compound & symmetry & system & functional & remark & ω$_{max}$(Γ) [cm-1] \\
\hline
ordered In$_{0.5}$Ga$_{0.5}$As & Pmc2$_1$, no. 26 & - & r2SCAN & without LO-TO splitting & 254 \\
cesium potassium bromide (Cs$_2$KBr$_3$) & P$\bar{3}$m1, no. 164 & - & PET-MAD-S 1.6 (machine-learned potential) & without LO-TO splitting & 128 \\
ordered HgSe$_{0.8}$Te$_{0.2}$ & R3m, no. 160 & under uniaxial strain of -1.2% in the [0001] direction & SevenNet-0 (machine-learned potential) & without LO-TO splitting & 159 \\
tetrapalladium sulfide & P$\bar{4}$2$_1$c, no. 114 & +2% [110] uniaxial strain, lateral dimensions fixed & PBEsol & without LO-TO splitting & 327 \\